Calculated properties

## LaTiAs2 [R-3m]
r²SCAN results
nearest-neighbour Ti–As distance: 2.67 Å
nearest-neighbour La–As distance: 3.01 Å

## CuMgP4O12 [C2/c]
r2SCAN+U results
nearest-neighbour P–O distance: 1.47 Å
nearest-neighbour Cu–O distance: 1.93 Å
nearest-neighbour Mg–O distance: 2.00 Å

## GaMnZn₂ [I4/mmm]
r²SCAN results
nearest-neighbour Mn–Ga distance: 2.64 Å
minimum Zn–Zn interatomic distance: 2.64 Å

## Mg3Ga4Al [Pmma]
r²SCAN results
nearest-neighbour Mg–Ga distance: 2.84 Å
nearest-neighbour Ga–Al distance: 2.88 Å

## AlCo₂Ge₂ [P3̄m1]
r²SCAN results
nearest-neighbour Co–Ge distance: 2.36 Å
nearest-neighbour Co–Al distance: 2.44 Å

## Ag₂CuMg [Fm3̄m]
r²SCAN results
nearest-neighbour Cu–Ag distance: 2.74 Å
nearest-neighbour Mg–Ag distance: 2.74 Å

## CoFeTaZn [F4̄3m]
r²SCAN results
nearest-neighbour Fe–Zn distance: 2.57 Å
nearest-neighbour Ta–Co distance: 2.57 Å
nearest-neighbour Ta–Fe distance: 2.57 Å

## CCuFeLa₂ [P4/mmm]
r²SCAN results
nearest-neighbour Fe–C distance: 1.87 Å
nearest-neighbour La–C distance: 2.66 Å
nearest-neighbour La–Cu distance: 3.25 Å